DFT results

PBEsol on r²SCAN+rVV10 geometries predicts that (Na, F) co-substituted perovskite SrHfO$_3$ (1 Na on Sr sites and 1 F on O sites per 8 formula units) (most stable configuration found, stress-free, Pm symmetry, pseudocubic setting (a ≤ b ≤ c)) (remark: not checked against measurements) has a site-averaged aa component of the Sr Born effective charge tensor of 2.47 e, a mean strontium dynamical effective charge along the b axis of 2.47 e, a ⟨Z*$_{cc}$⟩ of Sr of 2.51 e, a site-averaged aa component of the Na Born effective charge tensor of 1.14 e, a mean sodium dynamical effective charge along the b axis of 1.22 e and a ⟨Z*$_{cc}$⟩ of Na of 1.22 e.